Compound  Space group  Method  Result
magnesium mercury fluoride (MgHg3F6)  #155  r²SCAN+rVV10  computed electronic band gap 3.12 eV
SrZnAs2  P21/m  r²SCAN+rVV10  formation enthalpy -0.84 eV per atom